Ca₂TiSnO₆ in P2₁/c, neutral O vacancy (V_O) / r2SCAN meta-GGA / change in net magnetic moment per vacancy 0.00 Bohr magnetons
KCdAs in P4/nmm, neutral Cd vacancy (V_Cd) / r2SCAN meta-GGA / change in net magnetic moment per vacancy 0.00 Bohr magnetons
KCoO₂ in P4/nmm, neutral O vacancy (V_O) / r2SCAN+U / change in net magnetic moment per vacancy 0.00 Bohr magnetons
KVTeO₆ in Ima2, neutral O vacancy (Vac_O) / r2SCAN+U / change in net magnetic moment per vacancy 0.00 Bohr magnetons
Ca₂AlNbO₆ in P2₁/c, neutral O vacancy (V_O) / r2SCAN meta-GGA / change in net magnetic moment per vacancy 0.00 Bohr magnetons
K₂CdO₂ in I4/mmm, neutral Cd vacancy (V_Cd) / r2SCAN meta-GGA / change in net magnetic moment per vacancy 0.00 Bohr magnetons
KSrBi₂O₆ in Pmc2₁, neutral O vacancy (V_O) / GGA-PBEsol / change in net magnetic moment per vacancy 0.00 Bohr magnetons
Bi₂MnO₆ in P312, neutral O vacancy (V_O) / r2SCAN+U / change in net magnetic moment per vacancy 0.00 Bohr magnetons
johachidolite (CaAlB₃O₇), neutral B vacancy (V_B) / r2SCAN meta-GGA / change in net magnetic moment per vacancy 1 Bohr magnetons
CrVO₅ in C2, neutral O vacancy (Vac_O) / r2SCAN+U / change in net magnetic moment per vacancy 2 Bohr magnetons
LiAlSe₂ (lithium aluminum selenide) in Pna2₁, neutral Al vacancy (V_Al) / r2SCAN meta-GGA / change in net magnetic moment per vacancy 1 Bohr magnetons
double perovskite strontium aluminum tantalate in Fm3̄m, neutral O vacancy (V_O) / r2SCAN meta-GGA / change in net magnetic moment per vacancy 0.00 Bohr magnetons
Nd2GaAlO6 in P21/c, neutral O vacancy / r2SCAN meta-GGA (remark: 4f moments left out) / change in net magnetic moment per vacancy 0.00 Bohr magnetons
TaO(AsO₄) in P4/n, neutral O vacancy (V_O) / r2SCAN meta-GGA / change in net magnetic moment per vacancy 0.00 Bohr magnetons
SnSi₄O(AsO₄)₆ in R3̄, neutral O vacancy (V_O) / r2SCAN meta-GGA / change in net magnetic moment per vacancy 0.00 Bohr magnetons
Be₂SiO₄ (beryllium silicate) in I4̄, neutral Si vacancy (V_Si) / r2SCAN meta-GGA / change in net magnetic moment per vacancy 4 Bohr magnetons
LaAlN₂ in I4̄2d, neutral N vacancy (V_N) / r2SCAN meta-GGA / change in net magnetic moment per vacancy 1 Bohr magnetons
LaCuSe₂ in P2₁/c, neutral Se vacancy (V_Se) / r2SCAN meta-GGA / change in net magnetic moment per vacancy 0.00 Bohr magnetons
Sr2InTaO6 in P21/c, neutral O vacancy / r2SCAN meta-GGA / change in net magnetic moment per vacancy 0.00 Bohr magnetons
SrLaCu2O6 in R32, neutral O vacancy / r2SCAN meta-GGA / change in net magnetic moment per vacancy 0.00 Bohr magnetons
TiPt₃ in P6₃/mmc, neutral Ti vacancy (V_Ti) / r2SCAN meta-GGA / change in net magnetic moment per vacancy 0.00 Bohr magnetons
CuCr2O7 in Cmcm, neutral O vacancy / r2SCAN+U / change in net magnetic moment per vacancy 2 Bohr magnetons
BeCrO4 in I-4, neutral O vacancy / r2SCAN+U / change in net magnetic moment per vacancy 2 Bohr magnetons